formula & space group & functional & enthalpy of formation [eV/atom] \\
\hline
ScZr3N4 & Pm-3m & DFT (r2SCAN) & -2.0 \\
Li$_{2}$Hf$_{6}$CON$_{6}$ & Fm$\bar{3}$m & DFT (r2SCAN) & -1.7 \\
LaAlTiSnO$_{6}$ & R3 & r2SCANh & -3.0 \\
FeCoP$_{2}$ & Pmn2$_{1}$ & DFT (r2SCAN) & -0.5 \\